DFT results

detailed balance with unit sticking on optB88-vdW//rev-vdW-DF2 predicts that SiI2 adsorbed on Si-terminated hexagonal MoSi2(10-11) (remark: the same calculation in rev-vdW-DF2 missed its lab check on binding energies; the surface itself rearranges) has a log10(k_d/s⁻¹) for desorption at 200 °C of -9.8, a log10(k_d/s⁻¹) for desorption at 300 °C of -5.1 and a log10(k_d/s⁻¹) for desorption at 400 °C of -1.8. r2SCAN meta-GGA predicts that an O atom (bonded to 2 In, 1 Ga and 1 Zn; to 2 In and 1 Ga without the defect; 2.67 Å from the defect) at interstitial H (charge -1; as a hydroxyl; nearest metals In at 2.5 Å, In at 2.5 Å, In at 2.7 Å, Zn at 2.8 Å and Zn at 2.8 Å) in non-crystalline InGaZnO₄ formed by cooling at 3 kelvin per picosecond (remark: not checked against measurements; a learned potential made the glass; it may ionize in a larger cell; metals trap two of the electrons, and in HSE06 such forms are almost never as stable as charge +1; includes a lasting rearrangement of the glass; without the cell's charged background, about 0.2 eV higher per unit of positive charge; with the core hole its sign may differ) has an initial-state ΔBE(O 1s) vs. the O mean in the defect-free film of -0.24 eV and an initial-state chemical shift of the O 1s XPS binding energy from the same atom's defect-free value of -0.09 eV. r2SCAN-D4/SMD//B3LYP-D4 with 12 explicit outer waters predicts that the aqueous equilibrium [Zr(OH)4(H2O)2] + HSO3⁻ + H⁺ ⇌ [Zr(SO3)(OH)2(H2O)4] (ligand, in any protonation state: sulfite) (remark: not checked against measurements, and ωB97M-V/SMD's mean absolute error on binding constants is 1.8 log units) has a log K at 25 °C of 8.0. transition-state theory on optB88-vdW//r2SCAN+rVV10 predicts that MoCl5 adsorbed on a full inhibitor layer of bis(dimethylamino)dimethylsilane (bound by SiMe2(NMe2)2 + H* → SiC4H12N* + C2H7N; 2.1 per nm²), less one molecule per cell, on amorphous SiO₂ with 4.1 OH/nm² (1.45 nm² of surface per supercell) (remark: not checked against measurements; a better pose may have been missed; one patch of a glass that a learned potential made; the reference layer relaxed to a lower form; the slab has a lower form; with estimated vibrations) has a molecular desorption activation energy from the local Arrhenius slope at 400 °C of 0.82 eV, a common logarithm of k_des in s⁻¹ for the molecularly adsorbed species leaving intact at 250 °C of 9.7, a common logarithm of k_des in s⁻¹ for the molecularly adsorbed species leaving intact at 400 °C of 11.5 and a common logarithm of k_des in s⁻¹ for the molecularly adsorbed species leaving intact at 550 °C of 12.6. ωB97M-V//r2SCAN+rVV10 gives the reaction O-H* + PCl3 → O-PCl2* + HCl on amorphous Al2O3 with 7.2 OH per nm² (1.11 nm² cell) (remark: not checked against measurements; one patch of a glass that a learned potential made; other bonds change too; the slab has a lower form) a ΔE, separated reactants → adsorbed products of -1.77 eV, a reaction energy from the separated reactants to the separated products of -1.30 eV and a product desorption energy of 0.47 eV. rev-vdW-DF2 gives the surface reaction Al(C₂H₅)(ads) + H(ads) → Al(ads) + C₂H₆(ads) on Al/Ni-terminated NiAl(110) (remark: this method missed its lab check) an activation barrier from reactants adsorbed at infinite separation of 1.71 eV. harmonic transition-state theory on r2SCAN+rVV10//rev-vdW-DF2 predicts that the reaction Ta(N(CH3)2)* + H* → Ta* + HN(CH3)2* on N-terminated ε-TaN(10-11) (remark: the same calculation in rev-vdW-DF2 missed its lab check on barriers; the saddle is only one stage's, and another may be higher; DFT didn't follow the whole path) has a lg(k_f/s⁻¹) at 200 °C, site-normalised, unit coverages of -15.4, a lg(k_f/s⁻¹) at 300 °C, site-normalised, unit coverages of -10.6, a lg(k_f/s⁻¹) at 400 °C, site-normalised, unit coverages of -7.3 and a log10(k_rev/s⁻¹) at 300 °C, per site at unit coverages of 3.4. DFT-LDA gives Gd,Ge-codoped polar orthorhombic (Pca2_1) ZrO₂ with Gd on 12.5% and Ge on 6.25% of the cation sites and compensating vacancies on 3.12% of the O sites (fully relaxed, single Zr₂₆Gd₄Ge₂O₆₂ SQS) (remark: not checked against measurements; the polar phase is strongly distorted; 4f levels left out) a theoretical band gap E_g (counting any defect levels) of 3.70 eV. DFT (PBEsol) predicts that tetragonal (P42/nmc) Hf₀.₅Zr₀.₅O₂:La with La at a cation-site fraction of 6.25% and compensating V_O at an O-site fraction of 1.56% (film constrained in plane to the (111) net of the polar phase, biaxially strained by +2%, own lowest-energy orientation, alloy modeled by one Hf₁₅Zr₁₅La₂O₆₃ SQS) (remark: the same calculation in r2SCAN+rVV10 missed its lab check; the tetragonal cell is distorted, and is tetragonal only on average) has a ⟨ε^S⟩, static relative permittivity of 34.5, a static ε_zz at fixed strain, z along the film normal and the fourfold axis at about 55° to z of 29.4, a smallest principal component of the clamped static dielectric tensor of 22.6, an intermediate principal static κ at fixed strain of 33.0 and a highest principal static relative permittivity at constant strain of 47.8. r2SCAN+rVV10 predicts that Ga2Cl6 adsorbed on bare Cu(111) (coverage 1.14 per nm², intact) (remark: partly dissociated, with a bond stretched by over 18%; at best metastable, as a reacted form is lower in r2SCAN+rVV10) has a shortest bond length between an Cl atom of the adsorbate and an Cu atom of the surface of 2.45 Å, a shortest bond length between an Ga atom of the adsorbate and an Cu atom of the surface of 2.49 Å and a largest adsorption-induced change in Ga-Cl bond length of 1.829 Å. r2SCAN+rVV10 gives the etch step (*N)3Si(NH2) + H2O(g) → (*N)2Si(NH2)(OH) + *NH (H2O breaking the Si-N back bond) on amorphous Si₃N₄ surface terminated with 4.3 NH₂ and 4.3 NH per nm² (Si site, reactant r(Si-N) = 1.73, 1.73, 1.79, 1.79 Å, rupture of the 1.79 Å bond, A_cell = 1.16 nm²) (remark: one patch of a glass that a learned potential made; one site of one small amorphous model; the surface is metastable, as it has a lower form) a Si-O distance at the transition state (a bond that the reaction forms) of 1.88 Å, a N-H distance at the transition state (a bond that the reaction forms) of 1.36 Å, a scissile O–H bond length in the transition structure of 1.15 Å, a scissile Si–N bond length in the transition structure of 2.17 Å and a lower limit of the transition-state imaginary vibrational frequency of 851 cm-1. r2SCAN meta-GGA gives the Σ53 (6-41)[11-2] symmetric tilt grain boundary in CsCl-type RhAl a minimum Al-Al distance of 2.49 Å, a shortest Al-Rh contact of 2.36 Å and a minimum Rh-Rh distance of 2.69 Å. ωB97X-D3(BJ) predicts that gaseous HfBr⁻ (triplet, anion of: hafnium monobromide) has a Hirshfeld atomic charge of Hf of -0.58 e, a Hirshfeld atomic charge of Br of -0.42 e, a Hirshfeld spin population on the Hf atom of 1.96 and a Hirshfeld spin population on the Br atom of 0.04. DFT (PBEsol) gives C-substituted O site in an a-HfO₂ stack with W(110) electrodes on both sides and 6.2 more O per square nanometre (1.0 angstrom from the electrode's outer atomic plane at interface no. 1, bonding partners 1 Hf and 2 W, 8.8×10¹³ per square centimetre) (remark: one site in one model; not checked against measurements) a formation energy at the electrode Fermi level, referenced to graphite and molecular O₂ of 4.13 eV. r2SCAN meta-GGA predicts that an O vacancy near the interface of amorphous Al2O3 on amorphous In3GaZn2O8 (2.8 Å into the amorphous In3GaZn2O8 from interface 2, at a site bonded to 1 Ga + 1 In + 1 Zn, Fermi level at the VBM of amorphous In3GaZn2O8, against O2 molecules) (remark: one site in one model; includes a wider rearrangement of the stack; not checked against measurements) has an E_form(q = 0) of 3.58 eV. LAK + Landauer transport predicts that C interstitial at the asymmetric 70° (10 6̄ 4̄ 1)/(8 6̄ 2̄ 9̄) grain boundary in hcp Ru (position 69 in the MLIP stability order of 94 sites (most stable = 1), coverage of 0.99 solute atoms per nm²) (remark: the same calculation in r2SCAN missed its lab check on pure metals' clean boundaries) has an excess specific resistance relative to the clean boundary of 0.032 fΩ m², a resistance–area product (RA) of 0.797 fΩ m², a mean electron reflection probability for incidence from the (10 6̄ 4̄ 1) grain of 52.9 %, a mean electron reflection probability for incidence from the (8 6̄ 2̄ 9̄) grain of 58.6 % and a Landauer–Büttiker conductance per unit area of 0.6991 ×10¹⁵ S/m².